First-principles data

formula & symmetry & method & result \\
\hline
Cd6Mg11Sr2 & R-3m, #166 & r2SCAN & energy width of the hyperbolic regime 0.00 eV; metric chroma (C*) 0.00; L* 90; CIE a* 0.00; CIELAB yellow-blue coordinate b* 0.00; minimum plasma energy over polarizations 4.08 eV \\
BiCuPt & F-43m, #216 & r2SCAN+rVV10 & energy width of the hyperbolic regime 0.00 eV; metric chroma (C*) 5; L* 75; CIE a* 3; CIELAB yellow-blue coordinate b* 4; minimum plasma energy over polarizations 6.38 eV \\
ZnPdY & Pnma, #62 & r2SCAN & energy width of the hyperbolic regime 0.00 eV; metric chroma (C*) 7; L* 79; CIE a* 1; CIELAB yellow-blue coordinate b* 7; minimum plasma energy over polarizations 2.69 eV \\
PdMg4Ca & Pmma, #51 & r2SCAN & energy width of the hyperbolic regime 0.00 eV; metric chroma (C*) 3; L* 89; CIE a* -3; CIELAB yellow-blue coordinate b* -1; minimum plasma energy over polarizations 4.49 eV \\
RuLi2O3 & C2/m, #12 & r2SCAN & energy width of the hyperbolic regime 0.49 eV; metric chroma (C*) 15; L* 45; CIE a* -2; CIELAB yellow-blue coordinate b* -15; solar absorptivity of a planar surface 74 % \\
Mg3Pt3ZnGe3 & P3m1 & r2SCAN & energy width of the hyperbolic regime 0.17 eV; metric chroma (C*) 13; L* 71; CIE a* 13; CIELAB yellow-blue coordinate b* 3; minimum plasma energy over polarizations 1.75 eV \\
beta-ThSi2 & - & r2SCAN & energy width of the hyperbolic regime 0.00 eV; metric chroma (C*) 2; L* 84; CIE a* 1; CIELAB yellow-blue coordinate b* 2; minimum plasma energy over polarizations 4.39 eV \\
AlLi8N & P3m1, #156 & r2SCAN & energy width of the hyperbolic regime 0.00 eV; metric chroma (C*) 12; L* 91; CIE a* 5; CIELAB yellow-blue coordinate b* 11; minimum plasma energy over polarizations 3.96 eV \\
Ni2Ge & Pnma, #62 & r2SCAN & energy width of the hyperbolic regime 0.00 eV; metric chroma (C*) 7; L* 77; CIE a* -2; CIELAB yellow-blue coordinate b* 7; minimum plasma energy over polarizations 4.01 eV \\
ScCuGe & P-62m & r2SCAN+rVV10 & energy width of the hyperbolic regime 0.00 eV; metric chroma (C*) 2; L* 75; CIE a* 0.00; CIELAB yellow-blue coordinate b* 2; minimum plasma energy over polarizations 1.51 eV \\
Tl4Ba & C2/m, #12 & r2SCAN & energy width of the hyperbolic regime 0.00 eV; metric chroma (C*) 1; L* 85; CIE a* 0.00; CIELAB yellow-blue coordinate b* -1; minimum plasma energy over polarizations 2.75 eV \\
BiSb & R-3m, #166 & r2SCAN & energy width of the hyperbolic regime 0.00 eV; metric chroma (C*) 4; L* 86; CIE a* -2; CIELAB yellow-blue coordinate b* -4; minimum plasma energy over polarizations 1.98 eV \\